Simulation summary

Task: estimate the r²SCAN+rVV10 result for the reaction Si-O + H2 → Si-H + H-O of one molecule with one Si-O bond in SiO2 glass with six Si atoms per OH group (represented by Si36O75H6) (at one 1.63 Å bond picked for a low product, with the attacked Si bonded to 4 O, and the leaving O to 2 Si at an angle of 125° to the bond) (remark: this method missed its lab check on reaction energies; the glass is a bond-switching model).
Answer: reaction free energy (25 °C, 1 bar of each gas) 1.12 eV, reaction free energy (400 °C, 1 bar of each gas) 1.57 eV and reaction free energy (900 °C, 1 bar of each gas) 2.17 eV